Calculations on an O atom (bonded to 2 In and 1 Ga at 1.88 to 2.16 Å) in InGaZnO₄ with an amorphous structure (pristine structure from quench run 5) with DFT (r2SCAN) (remark: such values missed their lab check; a learned potential made the glass) yield a ¹⁷O quadrupolar coupling constant C_Q of 4.38 MHz and an EFG asymmetry parameter η of 0.58. With DFT (LDA), we obtain for tetragonal (P42/nmc) ZrO₂ co-doped with 6.25 at.% Lu and 6.25 at.% Ta (cation basis) (stress-free, Zr₂₈Lu₂Ta₂O₆₄ SQS supercell, one configuration) (remark: not checked against measurements) a short lattice constant of the pseudocubic cell of 5.030 Å, an intermediate pseudocubic lattice parameter of 5.047 Å and a longest pseudocubic lattice parameter of 5.104 Å. Calculations on adsorbed ClF₃ on clean NiAl(110) (coverage 1.08 per nm², reacted: split into Cl (on Al and Ni) and 3 × F (on Al), 3 Cl-F bonds opened) with r2SCAN+rVV10 yield a net Bader charge on the adsorbate's original atoms of -3.40 e and a work function change upon adsorption of 1.01 eV. With DFT (r2SCAN), we obtain for an In atom (bonded to 5 O at 2.04 to 2.43 Å) in amorphous mixed oxide of indium, gallium and zinc in the atomic proportions 10:1:1 (pristine structure from quench run 4) (remark: such values missed their lab check, which had only other elements; a learned potential made the glass) a ¹¹⁵In quadrupolar coupling constant C_Q of 237 MHz and an EFG asymmetry parameter η of 0.74. Calculations on the gas-phase DEA channel VO(OH)₃ + e⁻ → VO(OH)₂ + OH⁻ with PBE0-D3(BJ)//ωB97X-D3(BJ) (remark: not checked against measurements) yield a reaction threshold energy from thermochemistry at 0 K of 2.33 eV. Calculations on the reaction CH2CC* → CH2* + C2* on Si-terminated hexagonal MoSi2(10-11) with harmonic transition-state theory on optB88-vdW//rev-vdW-DF2 (remark: the same calculation in rev-vdW-DF2 missed its lab check on barriers; the surface itself rearranges; the barrier may be too low, as DFT didn't follow the whole path) yield a decadic logarithm of the forward rate coefficient in s⁻¹ at 200 °C of 3.1, a decadic logarithm of the forward rate coefficient in s⁻¹ at 300 °C of 4.8, a decadic logarithm of the forward rate coefficient in s⁻¹ at 400 °C of 6.0 and a log10(k_rev/s⁻¹) at 300 °C, per site at unit coverages of 6.2. Calculations on interstitial Cu at the coherent twin boundary on (111) in Si [Fd-3m] (charge +1, relative to its lowest site in the bulk) with PBEsol on rescaled r2SCAN geometries (VASP) (remark: not checked against measurements) yield a site energy ΔE for 4-fold Si coordination, 2.8 Å from the central plane of the planar defect of -0.029 eV. Calculations on the reaction Si2H6* → 2 SiH3* on Si-terminated NiSi2(111) precovered with 3.3 acac per nm² (1.54 nm² cell, acac: acetylacetonate) with r2SCAN+rVV10//rev-vdW-DF2 (remark: not checked against measurements) yield a ΔE_r (each adsorbed species calculated separately) of -0.82 eV. With DFT (r2SCAN), we obtain for β-Ga₂O₃ (space group C2/m) doped with 3.2×10²¹ cm⁻³ Br (5.56% substitution on the O sublattice) (periodic array of neutral dopants, site beside 3 Ga (1 of them tetrahedral), at the undoped r2SCAN lattice, no spin-orbit coupling) (remark: not checked against measurements; forms that distort the whole host were lower) a dopant-induced VB edge shift (host-core reference) of 0.260 eV, a remaining spectral weight at the top of the valence band of 63 %, a Br contribution to the valence band maximum of 23 %, a CBM shift upon doping, with host-core alignment of -0.026 eV, a spectral weight P_Km(k) of the conduction band edge state of 91 % and a Br share of the CB edge of 1.9 %. With rev-vdW-DF2, we obtain for tricarbonyl(1,3-cyclohexadiene)ruthenium adsorbed on bare TiN(100) (associative (non-dissociative) adsorption at 0.86 nm⁻²) a shortest bond from adsorbate C to surface Ti of 2.19 Å. With RPBE on r2SCAN geometries, we obtain for Ti on Au's site at the coherent twin boundary on (111) in Au [Fm-3m] (remark: not checked against measurements) a segregation energy at the site closest to the fault plane (negative = bound) of 0.057 eV and a segregation energy at the lowest-energy site near the fault (negative = bound) of 0.010 eV. Calculations on the band of the antisymmetric Si-N stretch of N bonded to Hf and two Si (one mode per cell) at the reacting site after the step N-HfCl3* + NH3 → N-HfCl2(NH2)* + HCl (earlier: HfCl4 binds at N-H and loses Cl as HCl) on β-Si3N4(0001) with 6.0 NH2 and 6.0 NH per nm² (1.5 nm² cell) with rev-vdW-DF2 (remark: such values missed their lab check in r2SCAN+rVV10; the product may have lower forms) yield a harmonic vibrational wavenumber ν̃ of 1034 cm-1. Calculations on polar o-HfO₂ with 6.25% of the cations replaced by C (stress-free, Hf₃₀C₂O₆₄ SQS supercell, one configuration) with DFT (PBEsol) (remark: not checked against measurements) yield a cell length a of 5.223 Å, a lattice parameter b of 5.030 Å and a c-axis lattice constant of 5.044 Å. Calculations on a surface Ru atom (bonded to 9 Ru, and to Cl of the adsorbate; level with the adsorbate-free surface's top heavy atom; one of 5 alike) beside reacted WOCl4 (split into Cl3OW (on Ru) and Cl (on Ru)) on pristine Ru(0001) (surface concentration Γ = 0.99 nm⁻²) with r2SCAN+rVV10 (remark: other products may be lower) yield a minimum bond distance r_min(Ru–Ru) of 2.56 Å, a largest bonded Ru–Ru distance of 2.73 Å and a surface–adsorbate Ru–Cl bond length of 2.51 Å. Calculations on one impact of a neutral 8 eV He atom on bare W(100) surface (incident along the normal, on a line that passes 1.86 Å from W at the top and 1.91 Å from W at the top, slab at 0 K, at the moment of the greatest force on the projectile) with r2SCAN+rVV10 on r2SCAN geometries (remark: not checked against measurements; one trajectory, not a mean) yield a PE vs. resting slab + distant projectile of 6.52 eV. With ωB97M-V//ωB97X-D3(BJ), we obtain for the gas-phase dissociative ionization e⁻ + Se(vinyl) → Se + C2H3⁺ + 2 e⁻ (remark: not checked against measurements) a reaction threshold energy from thermochemistry at 0 K of 11.65 eV. Calculations on the substitutional Mo-F pair (both on Cu sites) in copper [Fm3̄m] (supercell size: 108 sites) with DFT (r2SCAN) (remark: not checked against measurements; only an order of magnitude, with no vibrational entropy) yield a log₁₀ K_pair at 100 °C (dilute-limit equilibrium ratio of pair concentration to the product of isolated-solute concentrations, all per host atom) of 3.0 and a log₁₀ K_pair at 400 °C (dilute-limit equilibrium ratio of pair concentration to the product of isolated-solute concentrations, all per host atom) of 1.7. Calculations on the formation of [Pd(NO₃)(H₂O)₃]⁺ from [Pd(H₂O)₄]²⁺ and NO₃⁻ with release of H₂O in aqueous solution (ligand, in any protonation state: nitrate) with PBE0-D3(BJ)/SMD//B3LYP-D4 with 12 explicit outer waters (remark: the same calculation in ωB97M-V/SMD missed its lab check; the method's mean absolute error on like measurements is 2.2 log units; a structure keeps a stray imaginary mode) yield a binding constant expressed as log10 K at 25 °C of 1.4. Calculations on antipolar orthorhombic (Pbca) Hf0.5Zr0.5O2 with Al on 6.25% of the cation sites and compensating vacancies on 1.56% of the O sites (clamped to the polar phase's (111) plane at +2% biaxial strain, in its own lowest orientation, one quasi-random Hf15Zr15Al2O63 cell) with r2SCAN+rVV10 yield an effective coordination of O atoms of 3.3 and a mean bond length of oxygen atoms of 2.127 Å. With optB88-vdW//PBE0-D3(BJ), we obtain for the gas-phase reaction CH3CHCH2 → CH2CH + CH3 (remark: not checked against measurements) a reaction enthalpy at 298 K of 408.8 kJ mol⁻¹. With hybrid DFT (HSE06), we obtain for a Si dangling bond with three C neighbors and an added H atom near the 4H-SiC(0001)/Al₂O₃ interface (Si-face (0001) 4H-SiC under study at interface 1 with Al₂O₃, defect depth 0.9 Å in the 4H-SiC) (remark: one site in one model; shallow levels aren't counted; a lower structure may be missing) a stable net charge throughout the forbidden gap of the 4H polytype of SiC of 0.00 e. Calculations on the gas-phase ion-pair formation e⁻ + AlMe(iPr) → Al(iPr)⁺ + CH3⁻ + e⁻ with B2GP-PLYP-D3(BJ)//ωB97X-D3(BJ) (remark: not checked against measurements) yield a reaction threshold energy from thermochemistry at 0 K of 9.04 eV. With r2SCAN with HSE06 band edges, we obtain for Au on Si's site in GeSi3 [P-4m2] (an ordered alloy, on the 2g site with 2 Si + 2 Ge neighbours at a mean 2.38 Å, in the growth that favours it most, with chemical potentials relative to the elements of -0.02 eV for Au and 0 eV for Si) (remark: not checked against measurements) a formation energy in the +1 charge state with the Fermi level at the valence band maximum of 1.47 eV, a formation energy in the 0 charge state with the Fermi level at the valence band maximum of 1.75 eV, a formation energy in the -1 charge state with the Fermi level at the valence band maximum of 2.40 eV and a defect formation enthalpy with the Fermi energy at midgap of 1.75 eV. With rev-vdW-DF2, we obtain for the reaction Ir(acac)3(g) + 9 (CH3)2NNH2(g) → Ir(s) + 9 CH3NCH2(g) + 9 HCN(g) + 6 CO(g) + 39/2 H2(g) (acac: acetylacetonate) (remark: this method missed its lab check, putting depositions too far uphill) a ΔE_elec of reaction of 25.56 eV, a reaction free energy at 200 °C with each gas at 1 bar of -3.51 eV, a reaction free energy at 300 °C with each gas at 1 bar of -8.35 eV and a reaction free energy at 400 °C with each gas at 1 bar of -13.25 eV. With RPBE//r2SCAN+rVV10, we obtain for the etch step HBr(g) → Br (on 3 Y) + H (on 1 O) (HBr splitting its H-Br bond, starting over Y and O) on fluorinated cubic bixbyite Y₂O₃(111) (bridging F: 3.1 nm⁻²) (simulation cell of 1.94 nm²) (remark: not checked against measurements) an E(product) − E(separated reactants) of -2.08 eV. Calculations on an Al-on-Ni antisite in Al₃Ni [Pnma] with RPBE + dilute-defect thermodynamics (remark: not checked against measurements) yield a low-temperature effective formation energy at exact stoichiometry of 1.48 eV. Calculations on a surface Ni atom (bonded to 4 Si, and to Cl of the adsorbate; 0.2 Å above the adsorbate-free surface's top heavy atom; one of 2 alike) beside reacted WOCl4 (split into Cl3OW (on Ni and Si) and Cl (on Si)) on clean NiSi(010) slab (Miller indices referred to the Pnma cell with b shortest) (surface concentration Γ = 0.89 nm⁻²) with r2SCAN ΔSCF on r2SCAN+rVV10 geometries (remark: its lab check passed, but had no case like this; the thin slab distorts; the surface is metastable, as it has a lower form; its calibration, in a metal, may not carry over; other products may be lower) yield a Ni 2p3/2 core-electron binding energy (CEBE) from E_F on a scale anchored to one measured line of 852.81 eV. Calculations on an O atom (bonded to 3 Ga; 3.08 Å from the defect) at interstitial H (charge +1; as a hydroxyl; nearest metals Ga at 2.4 Å, Ga at 2.4 Å, Ga at 2.7 Å, Ga at 2.7 Å and Ga at 2.7 Å) in amorphous Ga2O3 with DFT (r2SCAN) (remark: not checked against measurements; a learned potential made the glass; without the cell's charged background, about 0.2 eV higher per unit of positive charge; with the core hole its sign may differ) yield an initial-state chemical shift of the O 1s binding energy from its mean in the defect-free film of 0.07 eV and an initial-state O 1s core-level binding energy shift relative to the same atom in the defect-free structure of 0.54 eV. Calculations on gaseous P(CF3) (name: (trifluoromethyl)phosphorus) with ωB97X-D3(BJ) yield a P-C internuclear distance of 1.880 Å. With hybrid DFT (HSE06), we obtain for N on O's site in rutile SnO2 [P42/mnm] (charge +2, spin 1/2, about C1 symmetry, nucleus: Sn with 6 O at 2.04 to 2.09 Å, 4.31 Å from the atom with the most spin) (remark: this charge is never the stable one; the isotropic part lacks core polarization) a smallest-magnitude principal value of the ¹¹⁹Sn hyperfine tensor of 20.1 MHz, a ¹¹⁹Sn hyperfine A-tensor eigenvalue with the second-largest absolute value of 20.5 MHz and an A(¹¹⁹Sn) principal value (largest in magnitude) of 21.8 MHz. Calculations on the Σ15 (5-12)[11-2] symmetric tilt grain boundary in fcc Ag with DFT (r2SCAN) yield a smallest distance between two Ag atoms of 2.59 Å. Calculations on the N interstitial next to the N interstitial in monoclinic hafnium oxide [P2₁/c] (charge +1, spin 1/2, about C1 symmetry, nucleus: Hf with 7 O at 2.08 to 2.30 Å and 1 N at 2.39 Å, 3.27 Å from the atom with the most spin) with hybrid DFT (HSE06) (remark: this charge is never the stable one; the isotropic part lacks core polarization) yield a Hf-177 isotropic HFCC of -6.13 MHz and a ¹⁷⁷Hf anisotropic hyperfine parameter b (A∥ = a + 2b) of 1.45 MHz.